Calculations on a Zn atom (neighbours O at 1.87, 1.89 and 1.90 Å; nearest metal In at 2.99 Å; 2.36 Å from the defect) at an O vacancy holding one H (charge 0; as H on metal; the missing O was bonded to 2 In and 1 Zn; nearest metals In at 1.9 Å, In at 2.2 Å, Zn at 2.4 Å, Ga at 3.4 Å and Ga at 3.6 Å) in a-InGaZnO4 with HSE06 on r2SCAN geometries (remark: a learned potential made the glass; it may ionize in a larger cell; this form is never the stable one in HSE06) yield a s-orbital spin population in the atom's PAW sphere of 0.013 electrons, a p-projected spin density integrated over the atomic PAW sphere of 0.019 electrons and a d-projected spin population within the atomic PAW sphere of 0.012 electrons.